DFT results

the gas-phase reaction SrCl2 → SrCl + Cl by a collision-limit estimate on ωB97M(2)//PBE0-D3(BJ) (remark: not checked against measurements) -> log10 of the upper limit to the high-pressure-limit rate constant (s⁻¹) at 200 °C -35.3, log10 of the upper limit to the high-pressure-limit rate constant (s⁻¹) at 300 °C -26.4, log10 of the upper limit to the high-pressure-limit rate constant (s⁻¹) at 400 °C -20.1
gas-phase reaction WMe6 → WMe5 + Me by a collision-limit estimate on ωB97M-V//PBE0-D3(BJ) (remark: not checked against measurements) -> log10 of the upper limit to the high-pressure-limit rate constant (s⁻¹) at 200 °C 3.1, log10 of the upper limit to the high-pressure-limit rate constant (s⁻¹) at 300 °C 5.9, log10 of the upper limit to the high-pressure-limit rate constant (s⁻¹) at 400 °C 7.9
the gas-phase reaction ZrCp2Cl2 → ZrCp2Cl + Cl by a collision-limit estimate on ωB97M-V//PBE0-D3(BJ) (remark: not checked against measurements) -> log10 of the upper limit to the high-pressure-limit rate constant (s⁻¹) at 200 °C -29.6, log10 of the upper limit to the high-pressure-limit rate constant (s⁻¹) at 300 °C -21.4, log10 of the upper limit to the high-pressure-limit rate constant (s⁻¹) at 400 °C -15.7
gas-phase reaction ScCl3 → ScCl2 + Cl by a collision-limit estimate on ωB97M-V//PBE0-D3(BJ) (remark: not checked against measurements) -> log10 of the upper limit to the high-pressure-limit rate constant (s⁻¹) at 200 °C -37.1, log10 of the upper limit to the high-pressure-limit rate constant (s⁻¹) at 300 °C -27.7, log10 of the upper limit to the high-pressure-limit rate constant (s⁻¹) at 400 °C -21.0
gas-phase reaction InH2(OiPr) → InH2 + OiPr by a collision-limit estimate on PBE0-D3(BJ) (remark: not checked against measurements) -> log10 of the upper limit to the high-pressure-limit rate constant (s⁻¹) at 200 °C -16.6, log10 of the upper limit to the high-pressure-limit rate constant (s⁻¹) at 300 °C -10.5, log10 of the upper limit to the high-pressure-limit rate constant (s⁻¹) at 400 °C -6.3
gas-phase reaction SiCl2(SMe2) → SiCl2 + Me2S by a collision-limit estimate on ωB97M-V//PBE0-D3(BJ) (remark: not checked against measurements) -> log10 of the upper limit to the high-pressure-limit rate constant (s⁻¹) at 200 °C 10.2, log10 of the upper limit to the high-pressure-limit rate constant (s⁻¹) at 300 °C 11.5, log10 of the upper limit to the high-pressure-limit rate constant (s⁻¹) at 400 °C 12.4
gas-phase reaction Si(nBu)(NMe2)3 → Si(NMe2)3 + nBu by a collision-limit estimate on ωB97M(2)//PBE0-D3(BJ) (remark: not checked against measurements) -> log10 of the upper limit to the high-pressure-limit rate constant (s⁻¹) at 200 °C -20.4, log10 of the upper limit to the high-pressure-limit rate constant (s⁻¹) at 300 °C -13.1, log10 of the upper limit to the high-pressure-limit rate constant (s⁻¹) at 400 °C -8.0
gas-phase reaction Lu(OEt)3 → Lu(OEt)2 + OEt by a collision-limit estimate on ωB97M(2)//PBE0-D3(BJ) (remark: not checked against measurements) -> log10 of the upper limit to the high-pressure-limit rate constant (s⁻¹) at 200 °C -29.7, log10 of the upper limit to the high-pressure-limit rate constant (s⁻¹) at 300 °C -21.3, log10 of the upper limit to the high-pressure-limit rate constant (s⁻¹) at 400 °C -15.4
the gas-phase reaction TiF(NMe2)3 → TiF(NMe2)2 + NMe2 by a collision-limit estimate on ωB97M(2)//PBE0-D3(BJ) (remark: not checked against measurements) -> log10 of the upper limit to the high-pressure-limit rate constant (s⁻¹) at 200 °C -16.7, log10 of the upper limit to the high-pressure-limit rate constant (s⁻¹) at 300 °C -10.3, log10 of the upper limit to the high-pressure-limit rate constant (s⁻¹) at 400 °C -5.8
the gas-phase reaction TeH(SMe) → TeH + SMe by a collision-limit estimate on r2SCAN-D4//PBE0-D3(BJ) (remark: not checked against measurements; spin-orbit coupling is treated only roughly) -> log10 of the upper limit to the high-pressure-limit rate constant (s⁻¹) at 200 °C -5.0, log10 of the upper limit to the high-pressure-limit rate constant (s⁻¹) at 300 °C -1.3, log10 of the upper limit to the high-pressure-limit rate constant (s⁻¹) at 400 °C 1.4
gas-phase reaction CH3Cl → CH3 + Cl by a collision-limit estimate on ωB97M-V//PBE0-D3(BJ) (remark: not checked against measurements) -> log10 of the upper limit to the high-pressure-limit rate constant (s⁻¹) at 200 °C -22.3, log10 of the upper limit to the high-pressure-limit rate constant (s⁻¹) at 300 °C -15.5, log10 of the upper limit to the high-pressure-limit rate constant (s⁻¹) at 400 °C -10.6
gas-phase reaction SiF4(NHMe2) → SiF4 + HNMe2 by a collision-limit estimate on ωB97M(2)//PBE0-D3(BJ) (remark: not checked against measurements) -> log10 of the upper limit to the high-pressure-limit rate constant (s⁻¹) at 200 °C 12.4